Computed values

1. m-Hf0.5Zr0.5O2 (space group P21/c) with substitutional Sc at 6.25% of cation sites and Cl at 3.12% of anion sites, σ = 0, single SQS configuration, Hf15Zr15Sc2O62Cl2: r²SCAN+rVV10 average Bader charge of Sc 2.08 e, average Bader charge of Hf 2.72 e, average Bader charge of Zr 2.68 e, average Bader charge of O -1.35 e, average Bader charge of Cl -0.70 e